Formula & Symmetry & Case & Functional & Remark & Lowest plasmon energy ħω_p (highest-conductivity or averaged polarization) [eV] \\
\hline
BaCu$_{2}$As$_{2}$ & P4/nmm, no. 129 & - & r2SCAN, for the best-conducting or the mean polarisation & above a zero of ε1 at 1.97 eV that is too damped to count & 13.01 \\
YSb$_{7}$ & Pm$\bar{3}$m, no. 221 & wavelength: 532, thickness: 10 & PBE, for the best-conducting or the mean polarisation & - & 15.65 \\
PdAsS & Pnma & - & r2SCAN, for the best-conducting or the mean polarisation & above a zero of ε1 at 1.70 eV that is too damped to count & 19.27 \\
SrYPt & Pnma, no. 62 & - & r2SCAN, for the best-conducting or the mean polarisation & above a zero of ε1 at 1.03 eV that is too damped to count & 2.83 \\
ThBi2Te & Cmcm & - & r2SCAN, for the best-conducting or the mean polarisation & - & 15.60 \\
Mg$_{2}$Pd$_{4}$SnSi & P4/mmm, no. 123 & - & r2SCAN, for the best-conducting or the mean polarisation & - & 2.30 \\
La$_{2}$TeI$_{2}$ & R$\bar{3}$m, no. 166 & - & r2SCAN, for the best-conducting or the mean polarisation & above a zero of ε1 at 1.49 eV that is too damped to count & 10.55 \\
Nb2GaC MAX phase & P63/mmc & - & r2SCAN, for the best-conducting or the mean polarisation & - & 19.94 \\
Pd$_{2}$Sb & P6$_{3}$/mmc, no. 194 & - & r2SCAN, for the best-conducting or the mean polarisation & - & 14.27 \\
rhodium monotelluride (RhTe) & P6$_{3}$/mmc, no. 194 & wavelength: 633, thickness: 10 & PBEsol, for the best-conducting or the mean polarisation & - & 22.67 \\
SrTl & Pm$\bar{3}$m, no. 221 & - & r2SCAN, for the best-conducting or the mean polarisation & - & 6.68 \\
Zr3Be2C4 & R-3m & - & r2SCAN+rVV10, for the best-conducting or the mean polarisation & - & 20.42 \\
YMgAu$_{2}$ & Fm$\bar{3}$m, no. 225 & - & r2SCAN, for the best-conducting or the mean polarisation & - & 11.86 \\
BaPt$_{2}$In$_{2}$ & I4/mmm, no. 139 & - & r2SCAN+rVV10, for the best-conducting or the mean polarisation & above a zero of ε1 at 2.25 eV that is too damped to count & 11.23 \\
Hg$_{3}$B$_{2}$F$_{7}$ & R$\bar{3}$m, no. 166 & - & r2SCAN+rVV10, for the best-conducting or the mean polarisation & - & 2.48 \\
Li$_{2}$Mg$_{2}$In & R$\bar{3}$m, no. 166 & wavelength: 300, thickness: 10 & r2SCAN, for the best-conducting or the mean polarisation & - & 11.15 \\
NaAcBi2Te (sodium actinium bismuth telluride) & P4/nmm & wavelength: 633, thickness: 10 & r2SCAN+rVV10, for the best-conducting or the mean polarisation & - & 13.30 \\
PdSbSe & P2$_{1}$3, no. 198 & - & r2SCAN, for the best-conducting or the mean polarisation & - & 6.22 \\
LiMg$_{3}$Ge & P4/nmm, no. 129 & - & r2SCAN, for the best-conducting or the mean polarisation & - & 12.04 \\
CaZrS$_{2}$ & R$\bar{3}$m, no. 166 & - & r2SCAN, for the best-conducting or the mean polarisation & above a zero of ε1 at 2.90 eV that is too damped to count & 12.47 \\
TiWRe$_{2}$ & Fm$\bar{3}$m, no. 225 & - & r2SCAN, for the best-conducting or the mean polarisation & - & 16.13 \\
MgTi$_{3}$N$_{4}$ & Pm$\bar{3}$m, no. 221 & - & r2SCAN, for the best-conducting or the mean polarisation & - & 1.86 \\
Cu$_{3}$MgS$_{8}$ & R$\bar{3}$, no. 148 & - & r2SCAN, for the best-conducting or the mean polarisation & - & 1.68 \\
CaMgPb2 & P4/mmm & wavelength: 532, thickness: 10 & PBEsol, for the best-conducting or the mean polarisation & - & 11.69 \\